DFT results

Na6Ca3Ge3Se2Br16 in P1, middle pair; HSE06 hybrid DFT; lattice parameter a: 7.425 Å; b-axis lattice constant: 7.394 Å; unit-cell edge length c: 19.42 Å; closest separation of the Se atom pair: 2.385 Å
KNaGdTaO5 in P4/nmm; DFT (PBEsol); lattice parameter a: 5.639 Å; unit-cell edge length c: 8.221 Å; crystallographic density Dx: 6.102 g/cm3; avg. NN distance rNN: 2.112 Å; closest atom–atom distance: 1.851 Å
SnZn₂Sb₂ in I4cm, no. 108; DFT (PBEsol); lattice parameter a: 8.304 Å; unit-cell edge length c: 7.134 Å; crystallographic density Dx: 6.657 g/cm3; avg. NN distance rNN: 2.729 Å; closest atom–atom distance: 2.609 Å
HfTaVC₂ in R3m, no. 160, B incorporated on the C sublattice (B_C) (next to 3 Ta and 3 V), substitution level 1/14; r2SCAN meta-GGA; lattice parameter a: 3.133 Å; unit-cell edge length c: 22.11 Å; average distance from the dopant site to its 6 nearest neighbors: 2.185 Å; lattice volume change on a per-atom basis: 0.369 %
YTiVIr₂ in F222, no. 22; r2SCAN meta-GGA; lattice parameter a: 5.973 Å; b-axis lattice constant: 5.977 Å; unit-cell edge length c: 10.38 Å; crystallographic density Dx: 10.26 g/cm3; avg. NN distance rNN: 2.638 Å; average distance from Y to its 16 nearest neighbors: 3.299 Å
ordered Hg₀.₈Mg₀.₂Se₀.₈Te₀.₂ in Imm2, no. 44; r2SCAN meta-GGA; lattice parameter a: 4.422 Å; b-axis lattice constant: 4.432 Å; unit-cell edge length c: 30.89 Å; crystallographic density Dx: 6.969 g/cm3; avg. NN distance rNN: 2.673 Å; average distance from Mg to its 4 nearest neighbors: 2.680 Å
Rb₄HfTe₄ in I4̄2m, no. 121; HSE06 hybrid DFT; lattice parameter a: 7.540 Å; unit-cell edge length c: 14.79 Å; crystallographic density Dx: 4.071 g/cm3; avg. NN distance rNN: 3.162 Å; closest atom–atom distance: 2.723 Å
ordered Si₀.₅Ge₀.₂₅Sn₀.₂₅ in R3m, no. 160, Bi incorporated on the Sn sublattice (Bi_Sn) (site 1 of 2), substitution level 1/8; r2SCAN meta-GGA; lattice parameter a: 4.103 Å; unit-cell edge length c: 40.30 Å; average distance from the dopant site to its 4 nearest neighbors: 2.674 Å; lattice volume change on a per-atom basis: 0.864 %
Al₂BP₂As in P3m1, no. 156; r2SCAN meta-GGA; lattice parameter a: 3.708 Å; unit-cell edge length c: 18.51 Å
KYRuH6 in F-43m, Rb substituting for K, 1 in 8; r2SCAN meta-GGA; lattice parameter a: 7.309 Å; average distance from the dopant site to its 12 nearest neighbors: 2.635 Å; lattice volume change on a per-atom basis: 0.956 %
Ti₄Co₇Ge₆ in Im3̄m, no. 229, As incorporated on the Ge sublattice (As_Ge), substitution level 1/12; r2SCAN meta-GGA; lattice parameter a: 7.592 Å; average distance from the dopant site to its 5 nearest neighbors: 2.341 Å; lattice volume change on a per-atom basis: 0.067 %
WSnS₃Se in Imm2, no. 44; r2SCAN meta-GGA; lattice parameter a: 6.958 Å; b-axis lattice constant: 7.609 Å; unit-cell edge length c: 10.60 Å; crystallographic density Dx: 5.655 g/cm3; avg. NN distance rNN: 2.439 Å; closest atom–atom distance: 2.304 Å
Zr₂Rh₃Si in R3̄m, no. 166; r2SCAN meta-GGA; lattice parameter a: 5.323 Å; unit-cell edge length c: 11.65 Å
Ni₆Zn₂C in P4/mmm, no. 123; DFT (PBEsol); lattice parameter a: 3.697 Å; unit-cell edge length c: 6.925 Å
Ti₃Pt₂NiGe₃ in Imm2, no. 44; r2SCAN meta-GGA; lattice parameter a: 4.124 Å; b-axis lattice constant: 12.37 Å; unit-cell edge length c: 5.874 Å
Na₂TaVSe₄ in P6̄m2, no. 187, Te incorporated on the Se sublattice (Te_Se) (3-fold site), substitution level 1/16; r2SCAN meta-GGA (remark: doubtful); lattice parameter a: 3.553 Å; unit-cell edge length c: 14.81 Å; average distance from the dopant site to its 3 nearest neighbors: 2.712 Å; lattice volume change on a per-atom basis: 3.059 %